Calculated properties

With DFT-PBE, we obtain for AlMoCo6 (P4/mmm) a volume of 11.3 Å³ per atom. Calculations on LiCs3BrICl2 (P4/mmm) with PET-OMat-S (machine-learned potential) yield a lowest optical phonon at the zone centre (negative if imaginary) of -176.7 cm⁻¹. With r²SCAN+D3(BJ), we obtain for Ga3AlAs4 (P-4m2) (+1% biaxial strain in the (001) plane) a lowest optical phonon at the zone centre (negative if imaginary) of 72.13 cm⁻¹. Calculations on TiMoSeS (P3m1) (-0.75% uniaxial strain along [11-20]) with PET-OMAD-S (machine-learned potential) yield an energy relative to the unstrained cell of 0.490 meV/atom and a uniaxial stress, positive in tension of -1.405 GPa.